{"compound": "Ni2CuAl4", "space_group": "R3m", "system": "neutral Al vacancy (site 1 of 4), 28-atom cell", "method": "DFT-HSE06", "D(E) averaged from about 0.4 eV below to about 0.4 eV above E_F [states/eV per atom]": 0.343}
{"compound": "WMo₈Pt₃", "space_group": "P2/m", "system": "Pt_Mo⁰ center (site 5 of 5), supercell of 24 atoms", "method": "DFT-HSE06", "D(E) averaged from about 0.4 eV below to about 0.4 eV above E_F [states/eV per atom]": 0.602}